crystal, symmetry, functional, result, observed
tetragonal In2CdSe4, "I-42m, tetragonal", hybrid DFT (HSE06), calculated electronic band gap 1.66 eV, In2CdSe4 (phase not stated): band gap 1.55 eV (298 K)
hexagonal MoMg4O3N2, "P63/mmc, hexagonal", DFT (r2SCAN), E_form -2.21 eV/atom, -